compound & space group & system & theory & remark & result \\
\hline
prereaction complex for gas-phase formation of Ti(CH3O)(CH3)Cl2 and HCl from Ti(CH3)Cl3 and CH3OH by protonolysis & - & spin multiplicity 1 & ωB97X-D3(BJ) & - & d(Ti–Cl) for the bond broken by the reaction 2.25 Å; Mayer bond order of the reaction's scissile Ti–Cl bond 0.98; d(H–O) for the bond broken by the reaction 0.97 Å; Mayer bond order of the reaction's scissile H–O bond 0.93; Ti–O distance (bond formed in the reaction) 2.23 Å; Ti-O MBO (bond formed on reaction) 0.30 \\
clean monoclinic ZrO2(-111) surface & - & surface Zr atom (bonded to 6 O, and to Cl of the adsorbate; 1.3 Å below the adsorbate-free surface's top heavy atom; one of 4 alike) beside reacted PCl3 (split into Cl2P (on O and Zr) and Cl (on Zr)), adsorbate coverage of 0.75 per nm² & HSE06 ΔSCF on r2SCAN+rVV10 geometries & its lab check passed, but had no case like this; other products may be lower; less sure for a transition metal in a compound & Zr 3d5/2 BE shift from the substrate signal 0.09 eV \\
amorphous In-Ga-Zn oxide (In:Ga:Zn = 2:3:1) & - & Ga atom (neighbours O at 1.82, 1.91 and 1.92 Å; H at 1.61 Å; nearest metal Ga at 2.87 Å; 1.62 Å from the defect) at an O vacancy holding one H (charge +1; as H on metal; the missing O was bonded to 2 Ga and 1 Zn; nearest metals Ga at 1.7 Å, Ga at 1.7 Å, Zn at 2.6 Å, Ga at 3.5 Å and Zn at 3.5 Å) & DFT-r2SCAN & such values missed their lab check; a learned potential made the glass; includes a lasting rearrangement of the glass & NQCC C_Q for Ga-71 -16.4 MHz; ηQ 0.83 \\
a-GaZnO (Ga:Zn = 1:1) & - & Zn atom (bonded to 4 O; 3.92 Å from the defect) at an O vacancy holding one H (charge -1; as H on metal; the missing O was bonded to 1 Ga and 3 Zn; nearest metals Zn at 1.7 Å, Zn at 1.9 Å, Ga at 2.2 Å, Zn at 2.6 Å and Ga at 3.2 Å) & DFT-r2SCAN & not checked against measurements; a learned potential made the glass; metals trap two of the electrons; without the cell's charged background, about 0.2 eV higher per unit of positive charge; with the core hole its sign may differ & initial-state Zn 1s binding energy relative to the average for zinc in the defect-free film 0.60 eV; Zn 1s binding energy shift without final-state effects, relative to the same atom in the absence of the defect 0.43 eV \\
OH adsorbed on GaAs(110), with one OH on each top Ga and one H on each top As & - & adsorbed without dissociation, 0.74/nm² & ωB97M-V//r2SCAN+rVV10 & not checked against measurements; the surface is metastable, as it has a lower form; at best metastable, as a reacted form is lower in r2SCAN+rVV10; a bond of the surface opens & energy of adsorption, negative when adsorption is favorable -1.66 eV \\
slab model of the orthorhombic Pca21 HfO2 (011) surface (free-standing, 8 cation layers) & - & polar axis: c, surface substitution: one O by 2 F, substitutions per face: 3, cell area: 37 Å² & PBEsol on r2SCAN+rVV10 geometries & not checked against measurements & vacuum level of the positively polarized surface relative to the negatively polarized surface -0.56 eV \\
gaseous MoCl3F & - & - & PW6B95-D3(BJ)//ωB97X-D3(BJ) & the singlet is spin-contaminated, so the true gap may be twice this & ES − ET 33.1 kJ/mol \\
first transition state in the aqueous oxidation of the Ge-Si bond of GeH(OH)2-SiH3 (a cluster model of SiGe) by H2O2 with NH3 & - & 3 further explicit waters, etchant at 1 mol/L, its parts already together, multistep oxidation; at this point: Si-O forms and H transfer & B3LYP-D4/C-PCM & - & internuclear distance of the scissile Ge–Si bond to the leaving group 2.389 Å; imag. freq. (abs. value) 610 cm^-1 \\
AlN(10-10), with one OH on each top Al and one H on each top N & - & etch step *NH + HF(g) → F (on 1 Al) + *NH-H (HF splitting its H-F bond), 0.93 nm² cell & r2SCAN+rVV10 & the surface is metastable, as it has a lower form & zero-point energy contribution to the activation energy from the adsorbed state -0.08 eV; zero-point vibrational energy correction to the TS energy, with separated reactants as the zero of energy 0.01 eV; ZPVE correction to the adsorption energy before reaction 0.09 eV; ΔZPE of reaction (separated reactants → product) 0.11 eV \\
α-cristobalite SiO2(101) with 4.9 single silanols per nm² & - & loss peak (mostly the antisymmetric C-H stretch of CH3 bonded to O) in the infrared difference spectrum (after less before, reacting groups only, field normal to the surface, 20 cm-1 line width) of the step O-Hf(OMe)3* + H2S → O-Hf(OMe)2(SH)* + MeOH (earlier: Hf(OMe)4 monomer binds at O-H and loses OMe as MeOH), 1.6 nm² cell & r2SCAN+rVV10 & such values missed their lab check in r2SCAN+rVV10; the product may have lower forms & vibrational frequency in the harmonic approximation 3062 cm^-1 \\
thermal ALD of Ir on Ir(111) using Ir(CH2CHCH2)(CO)3 and O2 & - & doses: 10 Pa for 2 s then 100 Pa for 10 s, with 5 s purges & a mean-field microkinetic model on rev-vdW-DF2 (worse than guessing on published processes) & this model missed its lab check; the model has no sink for the precursor's carbon, so any that stays limits growth; the precursor may go on decomposing, so the real window may end far lower; the film may be impure; by-products leave only because the model's crowding weakens their binding; near this end, growth that counts as self-limited may still rise with the dose & ALD window start temperature (temperature scan 50 to 400 °C) 200 °C \\
an extra La atom in amorphous Si4O5N2 & - & charge 0, mean over cells' lowest sites & r2SCAN+rVV10 on r2SCAN geometries & not checked against measurements; a learned potential made the glass & heat of solution relative to bulk La -1.90 eV; solution energy relative to a free lanthanum atom -6.11 eV \\
P21/c monoclinic ZrO2 with cation-site La (3.12%) and anion-site H (1.56%) & - & unstressed, disorder represented by a single Zr31LaO63H quasirandom cell & r2SCAN+rVV10 & - & mass per unit volume 5.844 g/cm^3; effective polar phonon wavenumber 346 cm^-1 \\
reaction RhCp(CO)2* → Rh(cyclo[CCHCHCHCH])(CO)2* + H* on Rh(111) precovered with 7.6 CO per nm² & - & slab cell with a surface area of 1.57 nm² & rev-vdW-DF2 & this method missed its lab check on clean surfaces' barriers & energy barrier for the surface reaction from the adsorbed initial state 1.25 eV; TS energy vs. gas-phase reactant -1.55 eV; coverage-induced shift of the transition-state energy from its clean-surface value, both relative to the gas phase 1.09 eV \\
amorphous Al2O3 with 7.2 OH groups/nm² & - & C atom (bonded to H and 2 C; one of 5 alike) of intact adsorbed aniline, adsorbate coverage of 0.90 per nm² & r2SCAN ΔSCF on r2SCAN+rVV10 geometries & not checked against measurements; one small patch, and a learned potential made the glass; the surface is metastable, as it has a lower form & core-level C 1s binding-energy shift relative to C bonded to H and 2 C in gaseous aniline, a mean over 5 such atoms 0.28 eV; initial-state part of the C 1s shift (relative to C bonded to H and 2 C in gaseous aniline, a mean over 5 such atoms) 1.12 eV; final-state (screening) part of the C 1s shift (relative to C bonded to H and 2 C in gaseous aniline, a mean over 5 such atoms) -0.84 eV \\
silicon-I & - & complex of substitutional S and substitutional S (S(Si)–S(Si)), lowest-energy structure taken separately for each charge & DD-r2SCAN & - & algebraically smallest eigenvalue of Pij, the elastic dipole tensor, in the +2 charge state with EF at the valence-band edge (positive if the crystal expands) -5.8 eV; intermediate principal value of the elastic dipole tensor (positive = expansive) for charge state +2, Fermi level at the VBM -5.8 eV; largest elastic dipole eigenvalue at charge +2, Fermi energy at the valence-band maximum (positive if the lattice expands) 13.7 eV \\
Ca in the symmetric tilt Σ3(111)/[1-10] GB of fcc Cu & - & 0.66 nm² per solute atom & DFT-PBEsol & only its sign in r2SCAN was checked against measurements & Δ(2γ_int) per solute atom in the Rice-Wang model, solute at its most stable site on either fracture surface (negative = embrittling) -2.43 eV \\
a-InGaO (In:Ga = 1:5) & - & 11 non-hydroxyl O atoms (those within 4 Å of the defect) at interstitial H (charge -1; as a hydroxyl; nearest metals Ga at 2.4 Å, Ga at 2.5 Å, In at 2.6 Å, Ga at 3.0 Å and Ga at 3.1 Å) & DFT-r2SCAN & not checked against measurements; a learned potential made the glass; metals trap two of the electrons, and in HSE06 such forms are almost never as stable as charge +1; without the cell's charged background, about 0.2 eV higher per unit of positive charge & average defect-induced change in the initial-state O 1s binding energy of the same atoms -0.14 eV \\
dicobalt hexacarbonyl tert-butylacetylene adsorbed on GaN(0001), with NH2 on three in four of the top Ga atoms and NH3 on the rest & - & adsorbed without dissociation, 0.95/nm² & rev-vdW-DF2//r2SCAN+rVV10 & not checked against measurements; the slab has an unscreened polarization field & energy of adsorption, negative when adsorption is favorable -0.78 eV \\
adsorbed SiH3SiH2SiH2 on the Si-terminated (111) surface of C54-phase TiSi2 at a C6H6 precoverage of 1.7 nm⁻² & - & slab cell with a surface area of 1.82 nm² & rev-vdW-DF2 & this method missed its lab check on clean surfaces; an adsorbed state may be short-lived & formation energy relative to SiH4(g) and H2(g) -0.98 eV \\
a-InZnO (In:Zn = 5:1) & - & O atom (neighbours In at 2.11 Å (which has 5 O), In at 2.25 Å (6 O), In at 2.30 Å (5 O), In at 2.34 Å (6 O); 2.25 Å from the defect) at an O vacancy (charge +2; the missing O was bonded to 4 In; nearest metals In at 2.3 Å, In at 2.7 Å, In at 2.7 Å, In at 2.8 Å and In at 3.4 Å) & r2SCAN with a full core hole & such values missed their lab check; a learned potential made the glass & O K-edge NEXAFS onset shift referenced to the same atom without the defect 0.18 eV; ΔE_centroid (O K-edge XAS, relative to the same atom without the defect) -0.40 eV \\
gaseous AlMe3(thf) & - & name: trimethyl(tetrahydrofuran)aluminium & G0W0@ωB97X-D3(BJ)//ωB97X-D3(BJ) & not checked against measurements & binding energy of occupied level 8 counted down from the HOMO, degenerate levels counted once 13.3 eV; binding energy of occupied level 9 counted down from the HOMO, degenerate levels counted once 13.6 eV; binding energy of occupied level 10 counted down from the HOMO, degenerate levels counted once 14.2 eV; binding energy of occupied level 11 counted down from the HOMO, degenerate levels counted once 15.3 eV; binding energy of occupied level 12 counted down from the HOMO, degenerate levels counted once 16.0 eV; binding energy of occupied level 13 counted down from the HOMO, degenerate levels counted once 16.1 eV \\
amorphous In-Ga-Zn oxide (In:Ga:Zn = 1:3:6) & - & O atom (neighbours Ga at 1.86 Å (which has 4 O), Ga at 1.88 Å (4 O), Zn at 1.90 Å (4 O)), defect-free, quenched sample 5, 1 eV broadening, energy scale calibrated to ZnO's measured peak & LAK with a full core hole on r2SCAN geometries & such values missed their lab check; a learned potential made the glass & O K-edge absorption threshold (taken at a cross-section of 0.25 Mb) 532.76 eV; centroid energy of the O K-edge absorption spectrum between 528 and 548 eV 538.63 eV; position of the 1st of 2 absorption peaks at the O K edge 535.1 eV; O K-edge XAS peak position (peak 2 of 2) 546.8 eV \\
cubic Y2O3 & Ia-3 & Al on Y's site next to interstitial O, charge +1, spin 1/2, on the Y site with 6 O at a mean 2.28 Å, about C1 symmetry, nucleus: O with 1 Al at 1.94 Å and 3 Y at 2.33 to 2.51 Å, 3.04 Å from the atom with the most spin & DD-PBE0 on HSE06 geometries & this charge is never the stable one & isotropic ¹⁷O hyperfine constant A_iso -2.43 MHz; anisotropic ¹⁷O hyperfine coupling constant b (A∥ = a + 2b) -3.07 MHz; ¹⁷O quadrupole coupling constant -2.16 MHz; spin-up minus spin-down electron count in the atom's Voronoi cell 0.015 electrons \\
Sc(MeCp)3 adsorbed on Al/Sc-terminated Al3Sc(111) precovered with 2.5 CH3CH(CH2)CH3 per nm² & - & slab cell with a surface area of 2.03 nm² & optB88-vdW//rev-vdW-DF2 & the same calculation in rev-vdW-DF2 missed its lab check on clean surfaces & Ead (negative = bound) -1.91 eV; change in adsorption energy relative to the clean surface (positive = weaker binding) -0.21 eV \\
RuAl & Pm-3m & Sb migration by the vacancy mechanism, starting from Sb on Ru's site and a vacancy of Ru, whose lowest pair has Sb moved to Al's site & PBEsol on r2SCAN geometries & not checked against measurements; an upper bound; activation energies built on it missed their lab check & activation energy for migration in three dimensions 2.91 eV; E_saddle,max (solute hops) − E_min (solute–vacancy pair) 1.87 eV \\
Pd at the coincidence interface of Mo(110) with N-terminated TiN(111) & - & one solute atom per 0.98 nm², matched at 14:13 surface cells, rotated by 0.8°, TiN strained by 0.2% and -2.7% & DFT-PBEsol & the same calculation in r2SCAN missed its lab check; an idealized interface, with no sites tried inside the TiN; the fracture surfaces are metastable & change in ideal work of separation per segregant atom, Rice-Wang thermodynamic model, segregant on the TiN fracture surface (negative if embrittling) 0.83 eV \\
unmodified tantalum (110) & - & ordered monolayer of the thiol C12H10S (R-SH → RS* + ½ H2, R = biphenyl-4-yl), areal density 5.21 nm⁻², 2-molecule supercell & BEEF-vdW on rev-vdW-DF2 geometries & this kind of calculation missed its lab check; such changes were mostly too negative & ΔWF upon coating -2.04 eV \\
hexagonal boron nitride & - & complex of the H interstitial and a C-for-N substitution (H(i)–C(N)), at the measured lattice, charge 0, atom: B with 2 N at 1.44 Å and 1 C at 1.52 Å, 1.5 Å from the defect & DFT-r2SCAN & - & QTAIM atomic charge of B in the ground state 2.13 e; shift in the QTAIM atomic charge of B from its value in the defect-free crystal -0.09 e \\
MgZnO2 & Pmc2_1, No. 26 & Cl interstitial (Cl(i)), chemically ordered alloy & DD-RSH-CAM & a lower state may be missing; a further charge may be stable; the guest may have taken a host atom's site; this method missed its lab check & upper limit of the stable charge-state range 1 e; q_min (lowest stable charge state) -1 e \\
zinc-blende GaP & F-43m & O on P's site next to Si on Ga's site, charge 0, Cs symmetry, local vibrational mode: the 6th highest of 6, in a phonon gap & DFT-r2SCAN & - & kinetic energy distribution (KED) fraction for one phosphorus atom 2.38 Å from the defect's silicon 0.34; fraction of the mode's kinetic energy localized on the defect's Si atom 0.14; squared amplitude of the normalized mass-weighted eigenvector on a Ga atom close to the defect 0.07; kinetic energy distribution (KED) fraction for one gallium atom 1.97 Å from the defect's oxygen 0.06; fraction of the mode's kinetic energy localized on the defect's O atom 0.03 \\
HfZrO4 (HZO) & Pc, No. 7 & complex of a Ta-for-Hf substitution and an Al-for-Hf substitution (Ta(Hf)–Al(Hf)), polar orthorhombic phase, Hf and Zr in alternate (001) planes, charge -1, spin 1/2, about C1 symmetry, nucleus: Zr with 7 O at 2.08 to 2.29 Å, 3.39 Å from the atom with the most spin & r2SCAN on HSE06 geometries & hardly checked against measurements for such a metal; the isotropic part lacks core polarization; in a test radical the isotropic part was over 25% off the all-electron value & axial hyperfine parameter b of ⁹¹Zr (defined by A∥ = a + 2b) 0.72 MHz \\